The (130) surface of SnSr2O [Cmcm] was studied in r2SCAN, where its surface energy σ equals 0.65 J m⁻².
orthorhombic perovskite VCaO3 was studied in r2SCAN+U, where its maximum atomic magnetic moment μ_max equals 0.76 μB, its magnetic polarization J equals 0.00 T and its min(E_non-FM) − EFM equals -27 meV per magnetic atom.